| compound | space group | system | functional | remark | isotropic ⁴⁵Sc hyperfine coupling constant A_iso [MHz] | b(⁴⁵Sc) (where A_∥ = a + 2b) [MHz] |
|---|---|---|---|---|---|---|
| m-zirconium dioxide | - | N(O)–Sc(Zr) center, charge +1, spin 1/2, on the O site with 3 Zr at a mean 2.09 Å, about C1 symmetry, nucleus: Sc with 6 O at 2.06 to 2.27 Å and 1 N at 2.13 Å, part of the defect, 2.13 Å from the atom with the most spin | DD-PBE0 on HSE06 geometries | transition-metal guests' couplings missed their lab check | -6.25 | 1.31 |
| GaN (gallium nitride) | - | Li(Ga)–Sc(Ga) center, charge 0, spin 1, about Cs symmetry, nucleus: Sc with 4 N at 2.02 to 2.11 Å, part of the defect, 4.61 Å from the atom with the most spin | HSE06 | transition-metal guests' couplings missed their lab check | 1.59 | 1.24 |
| 4H-SiC | P63mc | Sc on Si's site next to Ti on Si's site, 4H polytype, charge 0, spin 1/2, on the quasi-cubic site of Si and the quasi-cubic site of Si, about C1 symmetry, nucleus: Sc with 4 C at 2.08 to 2.17 Å, part of the defect, 2.17 Å from the atom with the most spin | HSE06 | transition-metal guests' couplings missed their lab check | 63.1 | 31.1 |
| AlN (aluminum nitride) | - | Ca(Al)–Sc(Al) center, charge 0, spin 1/2, about C1 symmetry, nucleus: Sc with 5 N at 2.01 to 2.88 Å, part of the defect, 4.0 Å from the atom with the most spin | PBEsol on HSE06 geometries | transition-metal guests' couplings missed their lab check | -0.46 | 0.04 |
| HfZrO₄ (HZO) | Pc | Sc(Hf)–Ta(Hf) center, polar orthorhombic phase, Hf and Zr in alternate (001) planes, charge -1, spin 1/2, about C1 symmetry, nucleus: Sc with 7 O at 2.07 to 2.39 Å, part of the defect, 3.52 Å from the atom with the most spin | PBEsol on HSE06 geometries | transition-metal guests' couplings missed their lab check | -0.89 | 0.17 |
| MgO | Fm-3m | Sc on Mg's site next to interstitial H, charge +1, spin 1/2, about C3v symmetry, nucleus: Sc with 1 H at 1.93 Å and 6 O at 2.11 to 2.13 Å, part of the defect, 1.93 Å from the atom with the most spin | PBEsol on HSE06 geometries | transition-metal guests' couplings missed their lab check; this charge is never the stable one | -10.5 | 8.29 |
| rutile tin dioxide | P4₂/mnm | Sc(Sn) center, charge 0, spin 1/2, about Cs symmetry, nucleus: Sc with 6 O at 2.02 to 2.26 Å, part of the defect, 2.26 Å from the atom with the most spin | DD-PBE0 on HSE06 geometries | transition-metal guests' couplings missed their lab check | -10.6 | 0.29 |